We ran DFT-r2SCAN on the Ru (101̄5) grain boundary (structure 2) with C at interstitial site 2 and found that its volume expansion per unit boundary area is 0.367 Å and its area-specific resistance (ASR) is 0.651 fΩ m².